Simulation summary

Q: What does r²SCAN-L give for BaSi₇P₁₀ (P1, triclinic) (remark: doubtful: it includes the strain energy of another functional's geometry)?
A: The formation energy is -0.35 eV/atom.

Q: What does MACE-MPA-0 (machine-learned potential) give for ZrCaPI (R3m, rhombohedral)?
A: The formation energy is -1.10 eV/atom.

Task: estimate the PBEsol result for CdAlPd₄Ca₄ (Pmmm, orthorhombic).
Answer: formation energy -0.67 eV/atom

Q: What does PBEsol give for Au₃Sc₂Y (P4/mmm, tetragonal)?
A: The formation energy is -0.86 eV/atom.

Task: estimate the PBEsol result for Cu4PbSiS4Se2 (Cm).
Answer: formation energy -0.31 eV/atom

Task: estimate the r2SCAN result for Co2Ni3Al3 (P4/mmm).
Answer: formation energy -0.34 eV/atom

Q: What does PBEsol give for Ru₃Zr₃Si₂Ge (P6̄2c, hexagonal)?
A: The formation energy is -0.95 eV/atom.

Task: estimate the AM05 result for RuAg (Pm3̄m, cubic).
Answer: formation energy 0.90 eV/atom

Q: What does PBEsol give for VCsCl₆ (F4̄3m, cubic)?
A: The formation energy is -1.34 eV/atom.

Task: estimate the r2SCAN result for Zn₃Pb₃SeTe₅ (P3m1, trigonal).
Answer: formation energy -0.43 eV/atom

Q: What does PBEsol give for InSbSSe₂ (P3m1, trigonal) (remark: doubtful: it includes the strain energy of another functional's geometry)?
A: The formation energy is -0.40 eV/atom.

Q: What does LAK give for TiTaRe4 (F-43m) (remark: doubtful: it includes the strain energy of another functional's geometry)?
A: The formation energy is -0.24 eV/atom.

Task: estimate the SevenNet-l3i5 (machine-learned potential) result for TaS₂ (tantalum disulphide) (Pa3̄, cubic) (remark: doubtful: it includes the strain energy of another functional's geometry).
Answer: formation energy -0.63 eV/atom
Experiment gives TaS2 (phase not stated) a formation enthalpy of -84.6 kcal/mol, or -1.22 eV/atom (298 K).

Q: What does PET-OMat-S (machine-learned potential) give for ZnFeHf₂ (P4/mmm, tetragonal)?
A: The formation energy is -0.26 eV/atom.

Q: What does HSE06 give for ordered La₄SbTe₂Se₀.₅S₀.₅ (C2/m, monoclinic)?
A: The formation energy is -1.86 eV/atom.

Task: estimate the r²SCAN+SOC result for PtMoTi₂ (P4/mmm, tetragonal).
Answer: formation energy -0.65 eV/atom

Q: What does r2SCAN give for Co₆PdFe₂ (C2/m, monoclinic)?
A: The formation energy is 0.00 eV/atom.

Task: estimate the r2SCAN result for Co₂Cu₁₃ (C2/m, monoclinic).
Answer: formation energy 0.07 eV/atom

Task: estimate the PET-OMat-S (machine-learned potential) result for Nb5Cd2 (I4/mmm).
Answer: formation energy 0.10 eV/atom

Q: What does PBEsol give for Ga₄Mn₃TiCo₈ (Pm3̄m, cubic)?
A: The formation energy is -0.33 eV/atom.

Q: What does r²SCAN+rVV10 give for NiLaO₆I (P312, trigonal)?
A: The formation energy is -1.70 eV/atom.

Task: estimate the MS-PBEl result for In2Ga2SbTe3 (Imm2) (remark: doubtful: it includes the strain energy of another functional's geometry).
Answer: formation energy -0.16 eV/atom

Task: estimate the PBEsol result for Zn₂AuCdY₄ (Pmm2, orthorhombic).
Answer: formation energy -0.48 eV/atom

Task: estimate the TM result for LiAlSe₂ (lithium aluminum diselenide) (I4̄2d, tetragonal) (remark: doubtful: it includes the strain energy of another functional's geometry).
Answer: formation energy -1.08 eV/atom